DFT results

When Ag8Al intermetallic (I4/mmm) (lattice parameters set to Ag8Pb values) is calculated with DFT-r2SCAN, the average nearest-neighbor distance is 2.930 Å and the average distance from the Al site to its 12 nearest neighbors is 2.939 Å.
We ran DFT-HSE06 on CePt2Al3 (P6/mmm) (on the lattice of CeNi2Al3) and found that its computed band gap Eg is 0.00 eV.
We ran DFT-r2SCAN on BiLa4Mg4As3O2 (Amm2) (lattice parameters set to Mg4La4BiSb3O2 values) and found that its bulk modulus K is 49 GPa.
When CsTe (cesium telluride) (P-62m) (0.5 GPa) is calculated with DFT-PBEsol, the atomic volume is 48.9 Å³ per atom.
We ran LAK on AlAgSiTe4 (I-4) (ε_[001] = +0.8%, uniaxial) (remark: doubtful) and found that its hole effective mass mh* harmonically averaged over directions is 1.028 m0.
We ran DFT-PBEsol on Hf2Zr3N4 (hafnium zirconium nitride) (P-3m1) (+3% biaxial strain parallel to (0001), zero out-of-plane strain) (remark: doubtful: the average over energy may be far from the value at the Fermi level itself, and can even change the other way) and found that its DOS within ~0.2 eV of EF is 0.565 states/eV per atom.
We ran HSE06+D3 on Al2MgGeO6 (P-3m1) (biaxial ε∥ = -1.6%, (0001) plane) and found that its a-axis length is 2.901 Å, its cell length c is 14.16 Å, its density is 3.970 g/cm³, its average nearest-neighbor distance is 1.808 Å, its shortest bond length from Al to its first coordination sphere is 1.683 Å and its longest Al–neighbour distance in the first coordination sphere is 1.785 Å.
We ran DFT-PBEsol on InB6As7 (R3) and found that its atomic volume is 15.2 Å³ per atom.